{"compound": "orthorhombic bismuth niobate", "space_group": "Cmc21, no. 36", "measured": "BiNbO4 (phase not stated): band gap = 2.6 eV", "method": "M06", "computed energy gap [eV]": 4.4}
{"compound": "hexagonal Zr6SnPb", "space_group": "P-6m2, no. 187", "system": "superlattice with a 1 + 1 repeat", "method": "optB88-vdW", "electronic DOS in a window of about ±0.4 eV centered on the Fermi energy [states/eV per atom]": 1.020}
{"compound": "tetragonal Nb2SnSiAs2", "space_group": "P-4m2, no. 115", "system": "superlattice with a 1 + 1 repeat", "method": "SCAN", "remark": "doubtful: it includes the strain energy of another functional's geometry", "E_form [eV per atom]": -0.4}
{"compound": "CoPt3Al2", "space_group": "Cm", "method": "PET-OMat-S (machine-learned potential)", "bulk modulus [GPa]": 175}
{"compound": "Ag2AsPSe2", "space_group": "P21/m", "system": "1 + 1 superlattice", "method": "PET-MAD-S 1.6 (machine-learned potential)", "E_form [eV per atom]": -0.1}
{"compound": "PbAt2", "system": "nanosheet", "method": "PBEsol+SOC", "ionisation energy [eV]": 5.3}
{"compound": "PtAuNiGa", "space_group": "P4/nmm", "system": "1 + 1 superlattice", "method": "DFT-PBEsol", "E_form [eV per atom]": -0.3}
{"compound": "wurtzite germanium carbide", "space_group": "P63mc, no. 186", "method": "MACE-MPA-0 (machine-learned potential)", "V/N [Å^3/atom]": 12}
{"compound": "delafossite AgAlO2", "space_group": "R-3m", "method": "AFQMC", "cohesive energy per atom [eV per atom]": 5.186}
{"compound": "orthorhombic Hf2Sc4CuAu", "space_group": "Pmmm, no. 47", "system": "superlattice with a 2 + 2 repeat", "method": "DFT-PBEsol", "electronic DOS in a window of about ±0.4 eV centered on the Fermi energy [states/eV per atom]": 1.112}
{"compound": "Mg2ZnAs2", "space_group": "P3m1", "method": "WC", "V/N [Å^3/atom]": 20}
{"compound": "orthorhombic lead diselenide", "space_group": "Pnnm, no. 58", "method": "G0W0+BSE", "median photon energy of the optical transitions [eV]": 3.183}
{"compound": "orthorhombic TaVNi6", "space_group": "Pmm2, no. 25", "system": "superlattice with a 1 + 1 repeat", "method": "PET-OMat-S (machine-learned potential)", "bulk modulus [GPa]": 215}
{"compound": "Hg4SrBiAs", "space_group": "R3m", "system": "1 + 1 superlattice", "method": "DFT (LDA)", "electronic DOS in a window of about ±0.4 eV centered on the Fermi energy [states/eV per atom]": 0.361}
{"compound": "hexagonal Hf4AgHgN2", "space_group": "P-6m2, no. 187", "system": "superlattice with a 1 + 1 repeat", "method": "r2SCAN+SOC", "electronic DOS in a window of about ±0.4 eV centered on the Fermi energy [states/eV per atom]": 0.387}
{"compound": "orthorhombic Fe2CoNi2Ir7", "space_group": "Cmm2, no. 35", "system": "superlattice with a 2 + 2 repeat", "method": "DFT-HSE06", "electronic DOS in a window of about ±0.4 eV centered on the Fermi energy [states/eV per atom]": 0.570, "spin polarisation in the vicinity of the Fermi level [%]": 6.67, "maximum local spin moment [μB]": 3.472}